Computed values

Calculations on W in an interstitial position in Zn3MgSe4 (space group P-43m, cubic) (an ordered alloy) with DD-RSH-CAM yield a shortest W–Se separation, defect charge +3 of 2.68 Å, a shortest W–Zn separation, defect charge +2 of 2.65 Å, a shortest W–Zn separation, defect charge +1 of 2.62 Å, a shortest W–Zn separation, defect charge 0 of 2.51 Å and a shortest W–Zn separation, defect charge -1 of 2.52 Å.